(100) tetragonal Ce2Pd2Pb surface (P4/mbm, no. 127), film thickness 7.8 Å; r2SCAN; γ_surf 1.31 J/m²
AlB2-type TaB2 (P6/mmm), (11-20) surface, 6.2 Å film; PET-OMat-S (machine-learned potential); γ_surf 2.52 J/m²
(11-20) trigonal TlMnVCl6 surface (P312, no. 149), film thickness 6.3 Å; PBEsol; γ_surf 0.16 J/m²
(001) orthorhombic Bi2SSe2 surface (Pnma, no. 62), film thickness 5.8 Å; MS0 (remark: doubtful: it includes the strain energy of another functional's geometry); γ_surf 0.29 J/m²